[r²SCAN+rVV10] orthorhombic Cu3Lu2CsSe5 (space group Cmcm, no. 63), element: Cu: Cu EFG Vzz = -6.11 10²¹ V/m², field-gradient asymmetry (Vxx − Vyy)/Vzz at the Cu nucleus = 0.36, quadrupolar coupling constant CQ of copper-63 = 32.5 MHz, ⁶³Cu NQR frequency = 16.61 MHz